Computed values

Q: What does LAK on r2SCAN geometries give for a Zn atom (bonded to 4 O; to 5 O without the defect; 3.20 Å from the defect) at an O vacancy holding two H (charge 0; as two H on metals; the missing O was bonded to 1 Ga and 3 Zn; nearest metals Ga at 1.8 Å, Zn at 2.0 Å, Zn at 2.7 Å, Zn at 2.8 Å and Zn at 3.1 Å) in non-crystalline Ga-Zn oxide of metal composition Ga:Zn = 1:5 (remark: such values missed their lab check; a learned potential made the glass)?
A: The ⁶⁷Zn quadrupole coupling C_Q (eQV_zz/h) is -17.4 MHz.

Q: What does LAK on r2SCAN geometries give for a Zn atom (bonded to 4 O; 3.95 Å from the defect) at an O vacancy holding one H (charge +1; as H on metal; the missing O was bonded to 1 In and 3 Zn; nearest metals In at 2.0 Å, Zn at 2.1 Å, Zn at 2.3 Å, Zn at 3.1 Å and Zn at 3.2 Å) in amorphous In-Zn oxide (In:Zn = 1:5) (remark: such values missed their lab check; a learned potential made the glass)?
A: The ⁶⁷Zn quadrupole coupling C_Q (eQV_zz/h) is 21.4 MHz.